Simulation summary

* amorphous InGaZnO₄ cooled from the melt at 3 K/ps, O atom (bonded to 1 In, 1 Ga and 2 Zn; 2.56 Å from the defect) at an O vacancy holding one H (charge -1; as H on metal; the missing O was bonded to 1 In, 1 Ga and 1 Zn; nearest metals In at 1.7 Å, Ga at 1.8 Å, Zn at 2.1 Å, Zn at 2.8 Å and Ga at 3.1 Å): HSE06 on r2SCAN geometries (remark: such values missed their lab check; a learned potential made the glass; metals trap two of the electrons, and in HSE06 such forms are almost never as stable as charge +1) quadrupole coupling C_Q of ¹⁷O -3.41 MHz